First-principles data

PBEsol ΔSCF on r²SCAN+rVV10 geometries run on clean monoclinic HfO2(-111) surface, Cl atom (bonded to Si, and to Hf of the surface; Cl-Si 2.37 Å, Cl-surface Hf 2.70 Å; one of 2 alike) of intact adsorbed Si2Cl6, coverage 0.76 × 10¹⁴ cm⁻² (remark: its lab check passed, but had no case like this; at best metastable, as a reacted form is lower) finished: Cl 2p3/2 BE (vs. E_vac of the adsorbate-free surface, one-point calibration to experiment) = 203.73 eV